Computed values

1. ordered Cd0.5Hg0.25Zn0.25Te (P-42m, No. 111), In dopant on a Zn site (InZn), 1/4 substitution: LDA computed gap between filled and empty levels 0.000 eV
2. (110)-oriented In2Ir surface (Fm-3m, No. 225), 4.5 Å thick layer: optB88-vdW (remark: doubtful: it includes the strain energy of another functional's geometry) surface energy 1.07 J/m2
3. ZnCa2BaSe4 (Cmcm, No. 63), neutral Ca-on-Zn antisite (CaZn), supercell size: 32 atoms, reference: pure elements: PBEsol formation energy -1.30 eV
4. Nb4TiTa4 (Fmmm, No. 69): PBEsol density of states within about 0.4 eV of the Fermi level 1.437 states/eV per atom, highest zone-centre vibration of the computed cell 197.6 cm⁻¹, energy of mixing from Ta5Nb4 and Ti5Nb4 in the Fmmm structure 10.35 meV/atom
5. (110)-oriented CrV surface (Imma, No. 74), 9.4 Å thick layer: vdW-DF-cx computed band gap 0.00 eV
6. (11-20)-oriented Al3PtRu4Ti2 surface (R3m, No. 160), 8.5 Å thick layer: r2SCAN+SOC computed band gap 0.00 eV
7. Rh3Zr2Hf, slab model of the (001) surface, about 15 Å thick, orientation given in the ordered crystal's axes, with nickel in place of the outermost rhodium: HISS work function 3.58 eV
8. (110)-oriented AlFeCrW surface (F-43m, No. 216), 4.1 Å thick layer: PBEsol surface energy 2.62 J/m2
9. Ga3Pd4La2Si (C222, No. 21), neutral Si-on-Ga antisite (SiGa) (4-fold site), supercell size: 30 atoms, reference: pure elements: PBEsol formation energy -0.27 eV
10. (10-10)-oriented AlGa2Pd4Sc surface (R-3m, No. 166), 6.3 Å thick layer: PBEsol surface energy 1.53 J/m2
11. (110)-oriented SnPtMg2 surface (P4/mmm, No. 123), 6.6 Å thick layer: r²SCAN (remark: doubtful) density of states within about 0.2 eV of the Fermi level 0.455 states/eV per atom
12. 1T-ZrTe2 (P-3m1), Ga substituting for Zr, 25% Ga: LDA (VWN) density of states within about 0.4 eV of the Fermi level 0.455 states/eV per atom
13. ordered Ba1.5Ca0.5Mg (P4/mmm, No. 123), neutral missing Mg atom (VMg), supercell size: 24 atoms, reference: pure elements: r2SCAN+SOC (remark: doubtful: it includes the strain energy of another functional's geometry) formation energy 0.60 eV
14. 1T-TiSe2 (P-3m1), Au substituting for Ti, 1 in 9: PET-OMat-S (machine-learned potential) (remark: doubtful: it includes the strain energy of another functional's geometry) substitution energy 4.20 eV
15. ordered GeSb2S0.5Te3.5 (Cm, No. 8), neutral S-on-Ge antisite (SGe) (6-fold site), 42-atom simulation cell: rVV10 mean outward shift of the defect site's first shell of neighbours 0.130 Å, largest shift of a host atom 0.175 Å
16. SnZrTe3S, isolated sheet: HSE06 computed band gap 0.00 eV